Crystal; Case; Functional; Remark; Result
XeF2 on the clean bixbyite In2O3(111) surface; coverage 0.56 per nm², reacted: split into XeF (on O) and F (on In), 1 Xe-F bond opened; rev-vdW-DF2//r2SCAN+rVV10; "not checked against measurements; other products may be lower"; adsorption energy of the reacted state relative to the gas-phase molecule (negative if exothermic) -1.84 eV
HfO2(-111) (monoclinic, fluorinated, 18.3 F/nm²); one impact of a neutral 50 eV Ar atom, incident at 75° from the normal, on a line that passes 0.66 Å from F 1.8 Å above the top and 1.29 Å from F 1.0 Å above the top, slab at 0 K; RPBE on r2SCAN geometries; "not checked against measurements; one trajectory, not a mean"; lasting change in total energy on going from the undisturbed target and free incident particle to the relaxed target plus any departed particles at rest 1.02 eV